Simulation summary

[r2SCAN+rVV10] Fe2CoPd2Ni (P4mm): volume = 12.6 Å3/atom